r2SCAN on HSE06 geometries run on α-quartz SiO₂ (P3₂21, No. 154), Mg-on-Si substitution adjacent to the Li interstitial, charge +1, spin 1, about C2 symmetry, nucleus: O with 1 Si at 1.68 Å and 1 Mg at 1.96 Å, with the most spin, mean of 2 alike (remark: the ground state is unsure; in a test radical the isotropic part was over 25% off the all-electron value) finished: a_iso(¹⁷O) = -43.7 MHz, A_dip(¹⁷O) (A∥ = A_iso + 2A_dip) = -58.9 MHz
DFT-HSE06 run on monoclinic HfO2 (P21/c), In on Hf's site next to Sn on Hf's site, charge 0, spin 1/2, about C1 symmetry, nucleus: O with 2 Hf at 2.01 to 2.04 Å and 1 In at 2.20 Å, 2.8 Å from the atom with the most spin (remark: a lower, rearranged state exists) finished: a_iso(¹⁷O) = -2.75 MHz, A_dip(¹⁷O) (A∥ = A_iso + 2A_dip) = -4.38 MHz, ¹⁷O NQCC = 0.75 MHz, asymmetry of the EFG tensor = 0.43, spin density integrated over the atom's Voronoi cell = 0.022 electrons, s contribution to the site's PAW-sphere spin magnetisation = 0.001 electrons
DD-PBE0 on HSE06 geometries run on sapphire (Al₂O₃), La-on-Al substitution adjacent to a Si-on-Al substitution, charge 0, spin 1/2, about C1 symmetry, nucleus: O with 1 Si at 1.69 Å and 3 Al at 1.89 to 2.10 Å, 1.69 Å from the atom with the most spin (remark: this charge is never the stable one) finished: a_iso(¹⁷O) = -49.9 MHz, A_dip(¹⁷O) (A∥ = A_iso + 2A_dip) = -5.34 MHz, spin density integrated over the atom's Voronoi cell = 0.032 electrons
PBEsol on HSE06 geometries run on monoclinic ZrO2 (P21/c), Cl on O's site next to N on O's site, charge -1, spin 1/2, on the O site with 4 Zr at a mean 2.21 Å and the O site with 3 Zr at a mean 2.09 Å, about C1 symmetry, nucleus: O with 4 Zr at 2.10 to 2.31 Å, 2.1 Å from the atom with the most spin finished: a_iso(¹⁷O) = 2.30 MHz, A_dip(¹⁷O) (A∥ = A_iso + 2A_dip) = -5.73 MHz, ¹⁷O NQCC = -0.36 MHz, spin density integrated over the atom's Voronoi cell = 0.065 electrons